DFT results

crystal & symmetry & system & functional & remark & net spin moment of the cell [μB] & largest spin moment on one atom [μB] \\
\hline
orthorhombic BaAg2SnSe4 & I222, orthorhombic & neutral silver antisite on the tin site, 32-site supercell & r2SCAN & doubtful: the moment doesn't fit the electron count, so bands are partly filled on this k-mesh & 0.523 & 0.075 \\
rhombohedral InGa2AlO6 & R3, rhombohedral & mercury-on-aluminum substitution, 1/4 substitution & PBEsol+D3 & - & 1 & 0.135 \\